Within r2SCAN, KRhVS₃ (potassium rhodium vanadium sulfide) (P2₁/m) is found to have a hole mass (along b) of 1.4 m_e, a hole mass (at 3° from the normal to the ab plane) of 2.3 m_e and a hole mass (at 3° from a) of 11 m_e.
Within r2SCAN, Li2Ca3NpO6 (C2/m) is found to have a hole mass (at 3° from a) of 43 m_e.
MgV₃I₈ (magnesium vanadium iodide) (C2/m) was studied in r2SCAN+U+rVV10, where its hole mass (at 4° from the normal to the bc plane) equals 7.9 m_e, its hole mass (along b) equals 9.4 m_e and its hole mass (at 4° from c) equals 16 m_e.
KSr₂AcS₄ (potassium strontium actinium sulfide) (P2/m) was studied in r2SCAN+rVV10, where its hole mass (along [101]) equals 0.86 m_e, its hole mass (along b) equals 1.4 m_e and its hole mass (along [10−1]) equals 2.8 m_e.
Within r2SCAN+rVV10, ordered Tl₂Ge₀.₅Si₀.₅Se₃ (P1) is found to have a hole mass (at 16° from a) of 0.48 m_e, a hole mass (at 16° from [10−1]) of 0.69 m_e and a hole mass (at 14° from the normal to the ac plane) of 5.4 m_e.
Within r2SCAN+U+rVV10, RbNiInCl₆ (rubidium nickel indium chloride) (P312) is found to have a hole mass (in the ab plane) of 5.1 m_e and a hole mass (along c) of 49 m_e.
Mg₂CrTaO₆ (magnesium chromium tantalum oxide) (P2₁/m) was studied in r2SCAN+U, where its hole mass (along b) equals 1.5 m_e and its hole mass (along c) equals 12 m_e.
Within r2SCAN, CsMgRhF6 (Imma) is found to have a hole mass (along a) of 2.2 m_e and a hole mass (along b) of 44 m_e.
C₁₇H₁₅BrO (C2) was studied in r2SCAN+rVV10, where its hole mass (normal to the bc plane) equals 4.8 m_e, its hole mass (along b) equals 10 m_e and its hole mass (along c) equals 37 m_e.
Sr₂MnWO₆ (strontium manganese tungsten oxide) (C2/m) was studied in r2SCAN+U, where its hole mass (at 12° from the normal to the bc plane) equals 4.6 m_e, its hole mass (at 12° from c) equals 6.1 m_e and its hole mass (along b) equals 8.0 m_e.
Within r2SCAN+rVV10, Sr₂HgO₂At₂ (C2/m) is found to have a hole mass (along b) of 0.34 m_e, a hole mass (at 10° from a) of 1.3 m_e and a hole mass (at 10° from the normal to the ab plane) of 2.3 m_e.
CsICl₆ (C2/c) was studied in r2SCAN+rVV10, where its hole mass (at 3° from [101]) equals 1.8 m_e, its hole mass (at 3° from [10−1]) equals 2.7 m_e and its hole mass (along b) equals 4.0 m_e.
BaLa₂Se₄ (barium lanthanum selenide) (I4̄2d) was studied in r2SCAN+rVV10, where its hole mass (in the ab plane) equals 0.74 m_e and its hole mass (along c) equals 5.4 m_e.
Within r2SCAN+rVV10, HfHSeBr (R3m) is found to have a hole mass (in the ab plane) of 0.56 m_e and a hole mass (along c) of 1.9 m_e.
Within r2SCAN+U+rVV10, RbKCoBr₄ (rubidium potassium cobalt bromide) (P2₁/m) is found to have a hole mass (along b) of 4.2 m_e, a hole mass (at 7° from the normal to the bc plane) of 7.6 m_e and a hole mass (at 7° from c) of 12 m_e.
C₈H₈CuN₁₄O₄ (P2₁/c) was studied in r2SCAN+rVV10, where its hole mass (along b) equals 23 m_e.